r2SCAN predicts that Ga substituting for Fe in a sheet of Fe2NiTe2 (1 in 8) (remark: doubtful) has a work function of 4.21 eV. rev-vdW-DF2 predicts that Au replacing Zn (site 1 of 2) in zinc arsenide ZnAs2 (P2_1/c) (1 of 16 replaced) (remark: doubtful: it includes the strain energy of another functional's geometry) has a substitution energy of 0.86 eV. r2SCAN predicts that a two-dimensional crystal of ordered In0.375Ga0.625Se0.5S0.5 (Pm) (layer number N = 1) (remark: doubtful) has an electron affinity of 3.94 eV. r2SCAN gives Hf2N2SnTiZn2 (Amm2) a volume of 15.0 Å³ per atom.